Relaxed structures from a DFT study of interstitial Si near the interface of HfO2/SiO2 on Si(001)

They can include metastable forms and reference structures, such as a clean host or a free molecule. Learned potentials proposed many of the starting structures, and made any amorphous part.

A periodic cell (H4Hf33O130Si123), relaxed in r2SCAN:
290
Lattice="10.8885 0 0 0 10.8885 0 1.0762 -0.3654 37.9438" pbc="T T T"
O 2.874 2.743 0.116
O 8.342 8.118 0.171
Si 9.476 9.284 0.236
Si 4.05 3.874 0.255
Si 1.615 1.744 0.399
Si 2.027 7.063 0.358
Si 4.131 9.392 0.354
Si 7.534 1.808 0.54
Si 7.219 6.981 0.472
Si 9.211 3.585 0.557
Si 0.271 8.171 1.499
Si 2.863 0.059 1.556
Si 5.703 2.805 1.609
Si 8.516 0.038 1.681
Si 8.343 5.392 1.746
Si 3.062 5.482 1.69
Si 5.658 8.217 1.698
Si 0.127 2.785 1.82
Si 4.306 1.389 2.913
Si 9.82 6.803 2.933
Si 1.568 9.547 2.946
Si 1.593 4.175 3.023
Si 7.065 9.588 2.994
Si 6.964 4.118 3.11
Si 4.38 6.822 3.085
Si 9.819 1.31 3.153
Si 5.664 0.045 4.32
Si 2.967 2.75 4.308
Si 2.949 8.207 4.332
Si 8.442 8.175 4.293
Si 0.301 -0.036 4.438
Si 8.384 2.721 4.388
Si 0.248 5.51 4.379
Si 5.689 5.486 4.48
Si 1.654 1.39 5.721
Si 7.016 1.373 5.717
Si 4.289 4.092 5.728
Si 9.775 4.109 5.708
Si 1.603 6.86 5.715
Si 7.109 6.856 5.736
Si 9.774 9.499 5.715
Si 4.327 9.562 5.697
Si 8.401 -0.007 7.023
Si 3.001 0.041 7.089
Si 0.262 2.747 7.053
Si 5.673 2.743 7.063
Si 2.947 5.483 7.051
Si 8.442 5.471 7.091
Si 0.245 8.175 7.09
Si 5.713 8.211 7.057
Si 9.767 1.353 8.358
Si 1.612 4.127 8.418
Si 7.042 4.098 8.402
Si 4.341 6.824 8.383
Si 1.619 9.547 8.408
Si 7.07 9.564 8.433
Si 4.359 1.4 8.461
Si 9.796 6.823 8.467
Si 11.116 0.005 9.729
Si 8.393 2.689 9.707
Si 5.676 5.457 9.75
Si 3.017 8.204 9.742
Si 5.741 0.046 9.801
Si 3.002 2.805 9.776
Si 11.159 5.459 9.808
Si 8.415 8.193 9.798
Si 1.614 1.388 11.005
Si 9.738 4.032 11.037
Si 1.686 6.844 11.108
Si 7.01 6.817 11.101
Si 4.388 9.555 11.116
Si 7.082 1.401 11.192
Si 4.372 4.135 11.201
Si 9.772 9.569 11.154
Si 3.013 0.103 12.35
Si 11.112 2.674 12.351
Si 8.338 5.36 12.35
Si 11.205 8.203 12.423
Si 3.047 5.562 12.544
Si 5.717 8.189 12.523
Si 8.408 0.015 12.57
Si 5.734 2.762 12.586
Si 9.79 6.706 13.53
Si 1.591 4.078 13.606
Si 1.708 9.623 13.697
Si 4.341 1.356 13.869
Si 9.831 1.364 13.861
Si 7.066 4.15 13.971
Si 4.341 6.956 14.026
Si 7.069 9.524 13.963
Si 10.951 5.223 14.905
Si 2.688 2.601 14.996
Si 8.408 7.828 14.981
Si 0.619 0.252 15.091
Si 8.774 3 15.14
Si 5.203 10.434 15.138
Si 3.362 8.843 15.161
Si 6.001 5.859 15.293
O 1.637 1.462 15.509
O 9.886 4.139 15.585
O 7.263 6.854 15.646
H 0.792 5.948 15.973
O 9.607 8.049 16.085
O 3.036 3.474 16.33
H 5.519 -0.043 16.537
O 8.249 2.248 16.499
O 11.286 10.399 16.536
O 2.611 8.82 16.654
O 5.342 5.564 16.757
Si 1.38 9.509 17.484
Si 9.926 7.661 17.622
Si 2.62 3.528 17.897
O 6.49 3.549 17.867
O 10.059 6.075 17.924
Si 7.922 2.799 17.989
O 1.105 4.143 18.1
Si 5.404 4.721 18.131
O 11.308 8.353 18.099
O 8.61 8.321 18.305
O 9.248 3.638 18.435
O 2.763 2.032 18.486
O 3.868 4.36 18.547
Si 10.515 4.668 18.624
O 1.997 10.402 18.681
O 7.597 1.596 19.012
O 6.027 5.518 19.394
Si 2.178 0.914 19.485
Si 7.659 8.447 19.591
O 0.729 1.529 19.915
O 7.123 10.06 19.993
O 10.629 4.905 20.215
Si 7.771 0.666 20.307
O 9.358 0.445 20.481
O 3.06 0.672 20.81
Si 6.347 5.122 20.934
Si 10.613 1.212 21.111
O 7.79 4.464 21.205
Hf 5.863 8.611 21.428
O 5.167 4.126 21.468
Si 8.88 8.173 21.574
O 7.124 1.169 21.671
O 3.084 5.737 21.727
O 6.278 6.554 21.723
Hf 9.704 4.592 21.878
O 4.022 8.159 21.927
O 10.153 2.534 21.998
O 9.995 9.156 22.086
O 2.726 3.132 22.175
Si 3.765 4.348 22.211
O 9.149 6.652 22.212
O 1.4 7.758 22.166
O 11.308 0.381 22.315
Si 2.839 7.168 22.437
O 7.548 8.588 22.554
O 5.234 10.303 22.586
Hf 3.08 1.012 22.766
O 11.253 4.904 23.218
Hf 11.532 9.276 23.266
O 2.566 9.957 23.335
Hf 6.498 0.788 23.534
O 4.819 1.919 23.593
Hf 7.469 6.611 23.562
O 1.615 1.835 23.887
O 3.763 4.561 23.876
O 6.39 4.917 23.904
Hf 10.432 1.581 24.003
O 8.391 1.949 24.036
O 8.808 4.866 24.058
O 3.187 7.187 24.097
Hf 1.782 3.842 24.249
O 5.713 7.543 24.195
Hf 4.362 9.198 24.205
Hf 10.365 6.037 24.845
O 11.409 7.833 24.756
O 10.618 10.636 24.765
O 8.697 7.453 24.929
O 6.174 10.102 24.904
O 3.685 0.287 25.148
Hf 7.459 3.549 25.056
Hf 4.932 5.837 25.056
O 10.93 3.093 25.307
O 6.514 1.624 25.534
O 1.311 5.468 25.575
Hf 4.462 2.168 25.728
O 2.671 3.04 25.98
O 5.523 3.953 26.021
Hf 2.095 7.312 26.087
O 3.645 8.756 26.106
O 6.664 6.225 26.352
O 3.691 6 26.578
O 8.566 9.775 26.573
O 9.745 5.976 26.72
Hf 6.781 -0.255 26.767
Hf 10.479 10.435 26.835
O 1.417 0.782 26.901
Hf 8.238 7.576 26.893
O 1.217 9.122 26.936
O 7.942 3.722 26.951
Hf 2.97 10.468 26.983
O 9.885 1.459 27.064
Hf 0.896 2.723 27.221
O 4.634 0.917 27.404
O 6.45 8.807 27.586
Hf 6.459 4.891 27.939
O 9.899 7.933 28.119
O 7.213 1.118 28.207
O 1.913 6.919 28.15
O 10.334 3.893 28.265
Hf 8.826 2.474 28.416
O 2.178 3.803 28.388
O 4.841 3.692 28.556
Hf 3.339 5.472 28.57
O 7.954 6.149 28.618
Hf 9.892 5.828 28.833
O 5.181 6.395 28.885
O 2.71 9.719 28.937
O 10.563 10.338 28.909
Hf 11.66 8.501 29.03
Hf 5.544 1.874 29.224
O 0.881 1.857 29.388
O 7.25 3.445 29.438
Hf 5.722 8.326 29.424
O 5.366 10.473 29.687
O 3.683 1.494 29.938
Hf 2.314 2.955 30.246
O 11.034 6.907 30.169
O 9.225 1.865 30.316
O 2.864 5.102 30.448
O 7.345 8.202 30.393
Hf 10.851 0.48 30.626
Hf 3.575 10.358 30.569
O 9.486 4.652 30.782
O 4.365 8.459 30.925
O 11.728 9.348 30.929
O 5.805 2.477 31.262
Hf 7.874 3.22 31.429
O 1.897 0.837 31.639
O 1.004 3.666 31.692
Si 10.527 4.483 31.996
Si 7.666 8.389 31.965
O 3.45 3.353 32.118
O 7.02 4.913 32.087
O 9.122 7.82 32.237
Hf 11.116 7.839 32.169
O 9.833 0.088 32.316
O 2.347 7.188 32.292
O 7.415 9.936 32.339
Si 4.786 2.569 32.533
Hf 2.461 5.161 32.505
O 7.748 1.689 32.669
O 11.184 5.787 32.673
O 3.157 9.812 32.73
O 6.45 7.573 32.773
O 4.218 1.082 32.9
Si 8.357 0.23 32.951
Si 2.699 0.45 33.023
O 4.679 5.922 32.981
Hf 4.011 7.929 32.982
O 9.701 3.565 33.088
Si 6.33 5.92 33.109
O 5.418 3.287 33.852
O 11.173 8.716 33.943
O 1.885 0.759 34.344
O 2.391 5.183 34.464
O 7.159 5.822 34.512
O 8.213 0.043 34.573
Si 9.939 3.421 34.745
O 3.373 7.61 34.842
O 11.469 2.869 35.07
O 9.231 7.461 35.241
O 3.453 2.538 35.327
O 8.746 2.496 35.284
O 9.606 4.901 35.291
Si 1.923 1.954 35.449
Si 5.082 2.789 35.38
Si 10.725 8.138 35.369
Si 8.458 6.054 35.47
Si 2.401 6.447 35.466
Si 7.769 1.225 35.577
O 6.156 1.555 35.553
O 11.785 6.98 35.762
O 5.425 3.826 36.592
O 10.786 9.247 36.584
O 1.847 1.273 36.916
O 2.845 5.878 36.922
O 7.841 6.001 36.971
O 8.132 0.757 37.07
H 5.854 9.587 37.082
H 10.785 3.649 37.18
O 4.127 7.884 37.836

A periodic cell (H4Hf33O130Si123, charge +1, net moment 1 μB), relaxed in r2SCAN:
290
Lattice="10.8885 0 0 0 10.8885 0 1.0762 -0.3654 37.9438" pbc="T T T"
O 2.865 2.766 0.141
O 8.333 8.145 0.191
Si 9.478 9.297 0.225
Si 4.05 3.886 0.251
Si 2.025 7.077 0.343
Si 1.605 1.763 0.393
Si 4.123 9.42 0.382
Si 7.532 1.828 0.534
Si 7.218 6.997 0.464
Si 9.205 3.613 0.569
Si 0.264 8.181 1.518
Si 2.849 0.085 1.59
Si 5.696 2.815 1.628
Si 8.508 0.054 1.691
Si 3.052 5.497 1.699
Si 5.653 8.23 1.716
Si 0.118 2.802 1.833
Si 8.333 5.415 1.773
Si 4.292 1.414 2.946
Si 1.582 4.194 3.041
Si 9.806 6.83 2.967
Si 1.549 9.567 2.97
Si 7.055 9.609 3.015
Si 6.947 4.139 3.131
Si 4.363 6.843 3.101
Si 9.802 1.331 3.17
Si 8.425 8.204 4.346
Si 5.652 0.067 4.361
Si 8.369 2.745 4.423
Si 2.951 2.776 4.355
Si 0.235 5.528 4.418
Si 2.933 8.229 4.367
Si 0.279 -0.014 4.472
Si 5.667 5.506 4.512
Si 4.307 9.585 5.738
Si 1.627 1.412 5.764
Si 7.001 1.402 5.76
Si 4.272 4.121 5.777
Si 9.754 4.132 5.751
Si 1.588 6.884 5.758
Si 7.079 6.876 5.779
Si 9.755 9.537 5.771
Si 8.383 0.037 7.097
Si 2.973 0.06 7.143
Si 0.236 2.77 7.114
Si 5.659 2.773 7.122
Si 2.932 5.513 7.117
Si 8.415 5.492 7.146
Si 0.226 8.2 7.146
Si 5.684 8.234 7.119
Si 4.336 1.424 8.504
Si 9.735 1.406 8.454
Si 7.02 4.129 8.48
Si 1.581 4.159 8.473
Si 4.316 6.854 8.47
Si 9.764 6.851 8.519
Si 1.591 9.572 8.478
Si 7.048 9.589 8.487
Si 11.075 0.024 9.812
Si 2.978 2.831 9.823
Si 8.37 2.753 9.839
Si 5.671 5.498 9.85
Si 2.973 8.225 9.842
Si 5.715 0.071 9.856
Si 11.119 5.488 9.874
Si 8.389 8.22 9.869
Si 1.579 1.427 11.049
Si 9.702 4.133 11.184
Si 1.608 6.868 11.204
Si 7.01 6.865 11.218
Si 4.374 9.581 11.181
Si 7.048 1.407 11.273
Si 4.338 4.158 11.255
Si 9.726 9.583 11.253
Si 2.98 0.132 12.386
Si 11.088 2.704 12.42
Si 5.7 2.785 12.644
Si 8.357 5.505 12.579
Si 2.989 5.567 12.599
Si 5.703 8.239 12.632
Si 11.133 8.221 12.57
Si 8.351 0.01 12.687
Si 1.55 4.093 13.699
Si 1.693 9.652 13.738
Si 4.289 1.372 13.895
Si 9.817 1.367 13.906
Si 9.758 6.864 13.922
Si 7.028 4.164 14.036
Si 4.278 6.973 14.042
Si 7.024 9.544 14.161
Si 2.643 2.569 15.06
Si 10.962 5.231 15.069
Si 0.583 0.229 15.162
Si 8.76 3.002 15.176
Si 3.304 8.826 15.224
Si 5.106 10.478 15.227
Si 5.869 5.824 15.322
Si 8.27 7.9 15.455
O 1.591 1.438 15.601
O 9.866 4.128 15.66
O 7.095 6.811 15.757
H 0.868 5.851 16.152
O 3.077 3.383 16.395
O 8.237 2.201 16.503
H 5.34 0.107 16.608
O 11.223 10.291 16.559
O 5.121 5.516 16.736
O 2.514 8.698 16.685
O 8.953 8.146 16.937
Si 1.312 9.414 17.538
O 6.49 3.601 17.754
Si 7.882 2.8 17.966
Si 2.618 3.425 17.951
O 10.081 5.969 17.985
O 1.093 4.016 18.078
Si 5.339 4.69 18.104
Si 9.824 7.553 18.189
O 11.253 8.305 18.235
O 9.236 3.552 18.468
O 2.731 1.938 18.552
O 3.856 4.253 18.621
Si 10.531 4.547 18.651
Si 6.205 9.145 18.651
O 2.002 10.316 18.683
O 7.445 1.63 18.978
O 6.014 5.531 19.304
Si 2.125 0.811 19.527
O 8.992 7.809 19.59
O 0.637 1.354 19.904
O 6.769 10.187 19.911
O 10.729 4.779 20.222
Si 7.63 0.706 20.265
O 9.198 0.361 20.384
Si 6.383 5.149 20.836
O 2.993 0.595 20.86
Si 10.463 1.095 21.065
O 7.828 4.502 21.115
Si 9.159 8.017 21.209
Hf 5.886 8.692 21.301
O 5.26 4.122 21.43
O 6.325 6.619 21.547
O 10.324 8.977 21.595
O 7.096 1.228 21.656
O 3.231 5.736 21.682
Hf 9.731 4.497 21.847
O 10.069 2.454 21.916
O 9.278 6.596 22.039
O 4.093 8.207 21.983
O 7.795 8.582 21.978
O 2.833 3.12 22.173
Si 3.873 4.339 22.203
O 1.5 7.667 22.175
O 11.063 0.292 22.33
Si 2.952 7.138 22.424
O 5.278 10.344 22.54
Hf 3.171 1.006 22.799
Hf 0.661 9.229 23.141
O 11.303 4.837 23.155
Hf 7.569 6.638 23.344
O 2.543 9.947 23.301
Hf 6.543 0.828 23.541
O 4.9 1.981 23.593
O 1.598 1.794 23.757
O 6.472 5 23.823
O 3.835 4.577 23.858
O 8.863 4.87 23.941
Hf 10.436 1.532 23.974
O 8.404 1.969 23.999
O 3.308 7.164 24.083
O 5.86 7.596 24.055
Hf 4.425 9.184 24.11
Hf 1.838 3.808 24.184
O 11.448 7.816 24.679
O 10.616 10.582 24.726
Hf 10.428 6.022 24.76
O 8.722 7.45 24.788
O 6.227 10.117 24.856
O 3.728 0.328 25.043
Hf 7.504 3.59 25.002
Hf 5.03 5.904 24.994
O 10.987 3.073 25.259
O 6.573 1.643 25.538
O 1.37 5.463 25.496
Hf 4.533 2.199 25.727
O 2.709 3.004 25.913
O 5.59 3.995 25.927
Hf 2.151 7.304 26.021
O 3.703 8.769 26.018
O 6.694 6.259 26.326
O 3.76 6.01 26.522
O 8.59 9.759 26.52
O 9.766 5.98 26.62
Hf 6.807 -0.256 26.74
O 1.443 0.766 26.833
Hf 8.285 7.578 26.789
Hf 10.511 10.407 26.79
O 7.989 3.739 26.896
O 1.271 9.11 26.87
Hf 3.009 10.465 26.894
O 9.916 1.441 27.019
Hf 0.933 2.707 27.166
O 4.68 0.878 27.348
O 6.479 8.806 27.548
Hf 6.504 4.902 27.892
O 9.965 7.935 28.018
O 1.949 6.9 28.084
O 7.257 1.113 28.179
O 10.376 3.9 28.203
O 2.229 3.787 28.328
Hf 8.866 2.477 28.367
O 4.897 3.653 28.447
Hf 3.377 5.463 28.502
O 8.011 6.163 28.556
Hf 9.941 5.842 28.756
O 5.223 6.376 28.855
O 2.764 9.718 28.855
O 10.608 10.327 28.87
Hf 0.828 8.504 28.972
Hf 5.589 1.861 29.198
O 0.92 1.856 29.34
O 7.292 3.454 29.395
Hf 5.76 8.321 29.384
O 5.399 10.479 29.658
O 3.721 1.499 29.897
O 11.059 6.931 30.113
Hf 2.349 2.96 30.204
O 9.269 1.871 30.267
O 2.904 5.101 30.389
O 7.379 8.213 30.361
Hf 3.592 10.355 30.512
Hf 10.89 0.483 30.579
O 9.529 4.659 30.737
O 4.393 8.463 30.88
O 0.921 9.357 30.877
O 5.845 2.492 31.231
Hf 7.92 3.237 31.384
O 1.936 0.857 31.603
O 1.046 3.682 31.653
Si 7.706 8.404 31.931
Si 10.57 4.501 31.954
O 3.493 3.37 32.076
O 7.067 4.921 32.069
Hf 11.159 7.861 32.124
O 9.166 7.841 32.199
O 9.876 0.087 32.274
O 2.389 7.205 32.253
O 7.455 9.949 32.316
Si 4.826 2.589 32.505
Hf 2.507 5.178 32.458
O 7.804 1.706 32.63
O 11.228 5.81 32.621
O 6.494 7.585 32.742
O 3.201 9.833 32.692
Si 8.403 0.244 32.917
O 4.256 1.11 32.89
O 4.719 5.938 32.944
Hf 4.052 7.949 32.942
Si 2.741 0.47 32.988
O 9.751 3.592 33.061
Si 6.369 5.934 33.081
O 5.443 3.311 33.834
O 11.202 8.72 33.915
O 1.924 0.779 34.313
O 2.426 5.201 34.425
O 8.26 0.069 34.545
O 7.185 5.839 34.496
Si 9.976 3.444 34.716
O 3.411 7.626 34.809
O 11.502 2.888 35.064
O 9.258 7.476 35.236
O 3.485 2.547 35.328
O 8.783 2.52 35.26
O 9.637 4.92 35.276
Si 10.756 8.146 35.343
Si 1.952 1.965 35.426
Si 5.111 2.803 35.358
Si 2.438 6.464 35.428
Si 7.808 1.249 35.547
O 6.194 1.577 35.528
Si 8.485 6.068 35.452
O 11.822 6.996 35.741
O 5.441 3.824 36.595
O 10.806 9.245 36.578
O 1.862 1.287 36.901
O 2.877 5.905 36.898
O 7.868 6.012 36.961
O 8.156 0.791 37.053
H 5.845 9.626 37.114
H 10.782 3.683 37.195
O 4.116 7.918 37.863

A periodic cell (H4Hf33O130Si123, charge +1, net moment 1 μB), relaxed in r2SCAN:
290
Lattice="10.8885 0 0 0 10.8885 0 1.0762 -0.3654 37.9438" pbc="T T T"
O 2.853 2.742 0.155
O 8.319 8.123 0.206
Si 9.467 9.273 0.231
Si 4.038 3.861 0.258
Si 2.011 7.049 0.341
Si 1.592 1.739 0.395
Si 4.111 9.396 0.39
Si 7.519 1.802 0.534
Si 7.205 6.972 0.467
Si 9.191 3.586 0.575
Si 0.249 8.15 1.525
Si 2.833 0.058 1.597
Si 5.682 2.784 1.635
Si 8.49 0.027 1.698
Si 3.034 5.469 1.706
Si 5.637 8.201 1.724
Si 0.101 2.772 1.841
Si 8.316 5.387 1.778
Si 4.276 1.385 2.953
Si 1.565 4.164 3.049
Si 9.789 6.8 2.973
Si 1.533 9.537 2.976
Si 7.039 9.579 3.023
Si 6.931 4.11 3.137
Si 4.345 6.813 3.108
Si 9.784 1.303 3.178
Si 5.633 0.034 4.37
Si 2.933 2.744 4.365
Si 8.349 2.716 4.432
Si 0.215 5.495 4.428
Si 2.913 8.198 4.376
Si 8.407 8.171 4.356
Si 5.647 5.472 4.518
Si 0.259 10.842 4.479
Si 4.287 9.552 5.748
Si 1.607 1.378 5.773
Si 6.98 1.371 5.769
Si 4.255 4.088 5.786
Si 9.734 4.1 5.762
Si 7.058 6.841 5.787
Si 1.568 6.852 5.768
Si 9.737 9.504 5.779
Si 8.363 0.005 7.105
Si 0.214 2.734 7.124
Si 5.634 2.736 7.136
Si 2.913 5.478 7.125
Si 5.662 8.196 7.128
Si 2.95 0.024 7.155
Si 8.392 5.457 7.158
Si 0.205 8.167 7.158
Si 4.308 1.386 8.521
Si 9.716 1.367 8.467
Si 1.563 4.121 8.478
Si 6.998 4.089 8.491
Si 4.293 6.817 8.482
Si 9.742 6.817 8.531
Si 1.568 9.537 8.495
Si 7.026 9.555 8.489
Si 11.054 -0.011 9.835
Si 2.942 2.789 9.841
Si 5.69 0.025 9.866
Si 8.346 2.71 9.852
Si 11.104 5.45 9.877
Si 5.644 5.453 9.859
Si 2.948 8.186 9.858
Si 8.365 8.194 9.875
Si 1.55 1.389 11.089
Si 9.694 4.089 11.181
Si 1.582 6.827 11.219
Si 6.982 6.835 11.21
Si 4.348 9.541 11.199
Si 7.024 1.354 11.282
Si 4.307 4.112 11.266
Si 9.7 9.551 11.273
Si 2.963 0.093 12.417
Si 11.043 2.662 12.463
Si 8.358 5.487 12.543
Si 5.665 2.724 12.643
Si 2.958 5.518 12.614
Si 5.67 8.184 12.644
Si 11.107 8.185 12.585
Si 8.32 -0.033 12.718
Si 1.522 4.05 13.726
Si 1.667 9.61 13.758
Si 4.28 1.316 13.946
Si 7.03 4.133 13.949
Si 9.729 6.826 13.933
Si 9.757 1.338 13.97
Si 4.244 6.919 14.063
Si 6.988 9.479 14.172
Si 2.617 2.522 15.083
Si 10.935 5.202 15.09
Si 0.545 0.187 15.181
Si 8.692 3.019 15.206
Si 5.873 5.732 15.259
Si 3.271 8.773 15.254
Si 5.088 10.403 15.271
Si 8.226 7.837 15.475
O 1.561 1.391 15.615
O 9.83 4.111 15.681
O 7.057 6.732 15.778
H 0.833 5.837 16.17
O 3.045 3.331 16.422
O 8.018 2.363 16.537
O 5.178 5.202 16.637
O 11.172 10.251 16.572
H 5.371 -0.041 16.666
O 2.45 8.647 16.692
O 8.889 8.098 16.956
Si 1.258 9.372 17.554
Si 2.568 3.385 17.97
O 10.015 5.927 17.994
Si 7.885 2.771 18.099
O 1.073 4.019 18.084
Si 5.275 4.634 18.122
O 6.535 3.669 18.246
Si 9.764 7.517 18.213
O 11.199 8.26 18.242
O 9.291 3.464 18.515
O 2.672 1.91 18.581
O 3.803 4.238 18.643
Si 10.519 4.534 18.682
O 1.957 10.28 18.686
Si 5.247 7.524 18.864
O 7.504 1.493 18.957
O 5.781 5.792 19.265
Si 2.054 0.771 19.542
O 8.962 7.755 19.622
O 11.442 1.295 19.887
O 6.65 10.169 20.028
O 10.744 4.804 20.242
Si 7.537 0.601 20.298
O 9.124 0.281 20.477
Si 6.388 5.216 20.839
O 2.918 0.576 20.875
O 7.831 4.555 20.932
Si 10.389 1.062 21.071
Si 9.156 8.014 21.227
O 5.256 4.172 21.339
Hf 5.939 8.813 21.26
O 6.36 6.658 21.542
O 3.286 5.806 21.643
O 10.347 8.953 21.584
O 7.08 1.313 21.662
Hf 9.713 4.498 21.844
O 10.037 2.456 21.895
O 4.143 8.279 22.038
O 7.811 8.582 22.034
O 2.853 3.155 22.128
O 9.274 6.592 22.062
Si 3.878 4.383 22.164
O 1.543 7.708 22.163
O 11.029 0.295 22.343
Si 3 7.196 22.421
O 5.206 10.449 22.567
Hf 3.198 1.009 22.79
O 11.294 4.83 23.132
Hf 0.666 9.245 23.139
O 2.533 9.98 23.335
Hf 7.572 6.693 23.374
Hf 6.531 0.885 23.526
O 4.893 2.048 23.616
O 1.608 1.817 23.724
O 3.839 4.621 23.815
O 6.472 5.027 23.786
O 8.858 4.887 23.935
Hf 10.441 1.551 23.965
O 8.416 2.01 24.012
O 3.323 7.186 24.086
O 5.872 7.627 24.081
Hf 4.438 9.219 24.115
Hf 1.853 3.822 24.156
O 11.457 7.827 24.669
O 10.625 10.607 24.734
Hf 10.438 6.03 24.75
O 8.751 7.476 24.803
O 6.262 10.142 24.833
Hf 7.504 3.619 25.001
Hf 5.033 5.923 24.98
O 3.751 0.351 25.06
O 11.003 3.093 25.248
O 6.577 1.669 25.546
O 1.384 5.479 25.468
Hf 4.542 2.219 25.744
O 2.716 3.031 25.892
O 5.592 4.025 25.91
Hf 2.159 7.321 26.009
O 3.709 8.785 26.023
O 6.718 6.263 26.31
O 3.768 6.024 26.514
O 8.608 9.769 26.531
O 9.785 5.987 26.616
Hf 6.822 -0.243 26.721
O 1.46 0.785 26.837
Hf 8.3 7.591 26.796
Hf 10.525 10.428 26.786
O 7.994 3.75 26.898
O 1.276 9.122 26.871
Hf 3.022 10.477 26.899
O 9.932 1.462 27.018
Hf 0.939 2.725 27.147
O 4.695 0.88 27.361
O 6.486 8.82 27.54
Hf 6.51 4.912 27.882
O 9.972 7.935 28.029
O 1.951 6.904 28.075
O 7.271 1.117 28.176
O 10.387 3.909 28.203
O 2.24 3.79 28.32
Hf 8.873 2.487 28.366
O 4.909 3.646 28.421
Hf 3.379 5.471 28.489
O 8.019 6.166 28.552
Hf 9.951 5.848 28.754
O 5.227 6.382 28.844
O 2.774 9.72 28.859
O 10.617 10.333 28.87
Hf 0.835 8.51 28.97
Hf 5.6 1.86 29.191
O 0.923 1.864 29.347
O 7.295 3.459 29.395
Hf 5.763 8.33 29.374
O 5.409 10.483 29.667
O 3.728 1.503 29.898
O 11.072 6.932 30.116
Hf 2.356 2.963 30.196
O 9.271 1.875 30.268
O 2.916 5.105 30.381
O 7.379 8.209 30.356
Hf 3.601 10.36 30.514
Hf 10.895 0.489 30.577
O 9.532 4.661 30.741
O 4.401 8.464 30.881
O 0.924 9.36 30.879
O 5.849 2.495 31.233
Hf 7.923 3.236 31.38
O 1.943 0.856 31.605
O 1.054 3.69 31.648
Si 7.708 8.405 31.925
Si 10.574 4.502 31.955
O 3.497 3.373 32.074
O 7.073 4.921 32.071
Hf 11.161 7.862 32.119
O 9.169 7.844 32.195
O 9.88 0.09 32.274
O 2.391 7.207 32.252
O 7.457 9.951 32.306
Hf 2.511 5.18 32.447
Si 4.829 2.591 32.503
O 7.808 1.709 32.633
O 11.23 5.812 32.624
O 6.5 7.586 32.744
O 3.209 9.833 32.696
Si 8.406 0.244 32.911
O 4.258 1.113 32.895
O 4.723 5.939 32.94
Hf 4.056 7.949 32.937
Si 2.745 0.47 32.988
O 9.762 3.588 33.064
Si 6.372 5.935 33.078
O 5.44 3.31 33.839
O 11.2 8.713 33.92
O 1.924 0.773 34.314
O 2.431 5.193 34.417
O 8.26 0.061 34.54
O 7.183 5.835 34.498
Si 9.979 3.437 34.716
O 3.417 7.617 34.81
O 11.503 2.882 35.073
O 9.258 7.464 35.244
O 3.484 2.536 35.34
O 8.788 2.51 35.264
O 9.635 4.909 35.283
Si 10.757 8.133 35.343
Si 1.951 1.956 35.428
Si 5.11 2.793 35.358
Si 2.442 6.454 35.42
Si 7.808 1.24 35.541
O 6.196 1.57 35.528
Si 8.482 6.056 35.453
O 11.827 6.985 35.742
O 5.434 3.805 36.608
O 10.8 9.225 36.589
O 1.855 1.271 36.903
O 2.874 5.884 36.893
O 8.151 0.774 37.05
O 7.861 5.995 36.962
H 5.834 9.602 37.125
H 10.772 3.658 37.203
O 4.102 7.893 37.876
